When rhombohedral Gd16O25 [R3] is calculated with DFT-r2SCAN, the heat of formation is -3.6 eV atom⁻¹. We ran DFT-r2SCAN on rhombohedral Be2Zr2C3 [R-3m] (face: (0 0 1)) and found that its minimum surface energy among terminations of the (001) plane is 2.00 J m⁻² and its work function Φ of the (001) surface (lowest-energy termination) is 3.95 eV. We ran DFT-HSE06 on orthorhombic TiCu4Te2S2 [Fmm2] and found that its calculated min. direct gap is 1.71 eV, its density is 5.46 g/cc and its energy relative to the most stable decomposition products is 60 meV atom⁻¹. As measured, Li4RhH4 (I4/m) has a density of 2.707 g/cm³ (tetragonal, single crystal, single-crystal X-ray diffraction). We ran DFT-PBEsol on Li4RhH4 [I4/m] and found that its density is 2.86 g/cc and its D(E_F) is 0.14 per eV per atom. When monoclinic Ir5FeTh2Sr2 [C2/m] is calculated with DFT-r2SCAN, the largest site-resolved magnetic moment is 3.04 μB, the magnetization is 0.00 T, the absolute value of the spin polarization at E_F is 0.00 % and the FM stabilisation energy against the most favourable competing order is -5 meV per magnetic atom. We ran DFT-r2SCAN on rhombohedral Hf2InS4 [R-3m] and found that its net magnetic moment μ is 0.0 μ_B/atom. We ran DFT-r2SCAN on orthorhombic CoTaB2 [Pnma] and found that its calculated bandgap energy is 0.0 eV. When the (010) monoclinic IrCo3Si2P2 surface [P21] (non-spin-polarized) is calculated with DFT-r2SCAN, the surface energy γ is 2.0 J m⁻². When monoclinic Zn2PbAg3O6 [C2/m] is calculated with r2SCANh, the volume is 13 A^3/atom. We ran r2SCAN+rVV10 on tetragonal Zn3CdTe4 [I-42m] and found that its volume is 30 A^3/atom. When Pd on Ag's site in KCaAgSnO4 [P21/c] is calculated with r2SCAN+rVV10, against HSE06's band edges, the donor CTL below the CB minimum is 2.10 eV, the acceptor ionisation energy (E_A − E_V) is 1.98 eV, the distance of the deepest charge transition level from the closer band edge is 0.96 eV, the acceptor-related emission peak energy is 1.62 eV and the classical capture barrier height in the configuration coordinate diagram is 1.83 eV. We ran DFT-HSE06 on orthorhombic Ga4BaK2Si8Te24 [P222] and found that its calculated bandgap energy is 0.9 eV. We ran DFT-r2SCAN on orthorhombic Ba3SiO [Pnma] and found that its heat of formation is -1.4 eV atom⁻¹. We ran DFT-r2SCAN on monoclinic W2Zr5Y4C8 [C2/m] and found that its density is 6.78 g/cc, its cohesive energy E_c is 7.04 eV atom⁻¹ and its D(E_F) is 0.368 per eV per atom. When the (107) tetragonal Be2CuPt4 surface [I4/mmm] is calculated with DFT-r2SCAN, the surface energy γ is 1.8 J m⁻². We ran r2SCAN+U on rhombohedral MoCa3O6 [R-3] and found that its density is 3.76 g/cc and its energy relative to the most stable decomposition products is -3 meV atom⁻¹. We ran DFT-r2SCAN on tetragonal RuZn8Mg31O40 [P4/m] and found that its energy relative to the most stable decomposition products is 39 meV atom⁻¹ and its cohesive energy E_c is 4.92 eV atom⁻¹. When Li3Cu2Al5S10 [Pna21] is calculated with DFT-r2SCAN, the density is 2.61 g/cc, the energy relative to the most stable decomposition products is 5 meV atom⁻¹ and the cohesive energy E_c is 4.27 eV atom⁻¹. When rhombohedral AlAuZn2Se4 [R-3m] is calculated with DFT-r2SCAN, the net magnetic moment μ is 0.0 μ_B/atom. When orthorhombic Be2Ta3Si [Pnma] is calculated with DFT-r2SCAN, the bulk modulus K is 209 GPa. We ran HSE06+D3 on CuC12As4N12F31 [P1] and found that its volume is 14 A^3/atom. When the (10-11) trigonal ZnH2O surface [P3m1] is calculated with DFT-r2SCAN, the surface energy γ is 0.3 J m⁻². When Ti3VO6 [Pc] is calculated with DFT-r2SCAN, the heat of formation is -3.1 eV atom⁻¹. We ran DFT-r2SCAN on orthorhombic CuY3O [Cmcm] and found that its density is 5.64 g/cc, its energy relative to the most stable decomposition products is 40 meV atom⁻¹, its cohesive energy E_c is 5.17 eV atom⁻¹ and its D(E_F) is 0.68 per eV per atom.